DFT results

Q: What does DFT-r2SCAN give for the Mn_Cu substitution at the CSL Σ5 (310)[001] symmetric tilt boundary in θ CuAl$_2$ (area per solute atom of 0.91 nm²) (remark: not checked against measurements)?
A: The min E$_{seg}$ vs. substitutional solute in bulk CuAl$_2$ (E$_{seg}$ < 0: segregation favored) is 0.06 eV.